Simulation summary

RuPtCoNi₂Al₃ (R3m) (superlattice period 1 + 1) was studied in hybrid DFT (HSE06) (remark: doubtful: it includes the strain energy of another functional's geometry), where its energy of formation equals -0.71 eV per atom.
Be₈CoIrAl₂ (P-4m2) (superlattice period 1 + 1) was studied in mBJ, where its hole mass (harmonic mean over directions) equals 0.292 m_e and its median energy of the optical transitions equals 2.773 eV.
Within PET-OMat-S (machine-learned potential), Nb₂CoIrNi₈ (P-4m2) (superlattice period 1 + 1) is found to have an energy of formation of -0.19 eV per atom.
Within DFT (r2SCAN), TaVIr₂ (P4/mmm) (superlattice period 4 + 4) is found to have an energy of formation of -0.59 eV per atom.
Within rVV10, ordered Ta₀.₅Nb₀.₅S₂ (R3m) (superlattice period 1 + 1) is found to have a density of states within about 0.4 eV of the Fermi level of 0.582 states/eV per atom.
Ru₂Ni₄Al₂C (P4/mmm) was studied in DFT-PBEsol, where its reflectance at 589 nm equals 56.96 %, its refractive index at 589 nm equals 2.657, its extinction coefficient at 589 nm equals 3.364, its refractive index at 193 nm equals 2.148 and its extinction coefficient at 193 nm equals 1.930.
Within WC, Rb₂Pt₃Se₂S₂ (Cmmm) (superlattice period 2 + 2) (remark: doubtful: it includes the strain energy of another functional's geometry) is found to have an energy of formation of -0.69 eV per atom.
FeRuNi₂Au₄ (P4mm) (superlattice period 2 + 2) was studied in PBEsol+DMFT, where its largest lasting moment of a d shell in the paramagnet equals 2.545 μB and its largest instantaneous moment of a d shell equals 2.751 μB.